Simulation summary

| crystal | case | theory | remark | result |
|---|---|---|---|---|
| α-cristobalite SiO2(101) with 4.9 OCH3 per nm² | band of the O-C stretch of CH3 bonded to O (mixed with the Si-O stretch of O bonded to C and Si; skeletal bend at Si bonded to four O; 8 modes per cell), 1.6 nm² cell | r2SCAN+rVV10 | such values missed their lab check in r2SCAN+rVV10 | position of the band's lowest-lying mode in the harmonic approximation 1107 cm⁻¹; harmonic vibrational frequency of the band's highest mode 1139 cm⁻¹; band position in the harmonic approximation with the electric vector perpendicular to the surface 1139 cm⁻¹; harmonic vibrational frequency (E ∥ surface) 1131 cm⁻¹ |
| dimerized Ge(100)-(2×1) slab with one Ge–OH and one Ge–H bond per dimer (all Ge–OH on the same side of the row) | band of the bend of OH bonded to Ge (3 modes per cell) at the reacting site before the step O-H* + Hf(NEtMe)4 → O-Hf(NEtMe)3* + HNEtMe, in-plane cell area of 1.3 nm² | r2SCAN+rVV10 | - | position of the band's lowest-lying mode in the harmonic approximation 924 cm⁻¹; harmonic vibrational frequency of the band's highest mode 950 cm⁻¹ |
| 2×1-reconstructed (100) face of silicon with one hydrogen atom chemisorbed on every dimer atom | band of the bend of SiH bonded to three Si (6 modes per cell) at the reacting site before the step Si-H* + Si(nPr)Cl3 → Si-Si(nPr)Cl2* + HCl, in-plane cell area of 1.2 nm² | r2SCAN+rVV10 | - | position of the band's lowest-lying mode in the harmonic approximation 609 cm⁻¹; harmonic vibrational frequency of the band's highest mode 625 cm⁻¹ |
| β-Si3N4(0001) covered with NH2 (6.0 nm⁻²) and NH (6.0 nm⁻²) | band of the symmetric N-H stretch of weakly hydrogen-bonded NH2 bonded to Si (3 modes per cell) at the reacting site after the step N-H* + SiMe3(NMe2) → N-SiMe2(NMe2)* + CH4, in-plane cell area of 1.5 nm² | r2SCAN+rVV10 | such values missed their lab check in r2SCAN+rVV10; the product may have lower forms | position of the band's lowest-lying mode in the harmonic approximation 3462 cm⁻¹; harmonic vibrational frequency of the band's highest mode 3497 cm⁻¹; band position in the harmonic approximation with the electric vector perpendicular to the surface 3463 cm⁻¹; harmonic vibrational frequency (E ∥ surface) 3489 cm⁻¹ |